DFT results

| Compound | Case | Theory | Remark | Onsite force constant Φ$_{ii}$ of the bismuth atom along any direction [eV/Å²] |
|---|---|---|---|---|
| InP (indium(III) phosphide) | Bi$_{\mathrm{P}}$ center, uncharged | PBEsol | - | 9.4 |
| GaAs (gallium(III) arsenide) | Bi$_{\mathrm{Ga}}$ center, uncharged | PBEsol | from a small supercell, whose images affect the defect strongly | 9.1 |